compound  space group  theory  result  observed
Ti2HfBa3O9  P4mm, #99  MACE-MPA-0 (machine-learned potential)  average volume per atom 13.8 Å3/atom  -
GeTe (germanium telluride)  Pnma, #62  AM05  calculated band-gap energy 0.60 eV  GeTe (amorphous): optical gap = 0.7 eV (298 K, Tauc gap)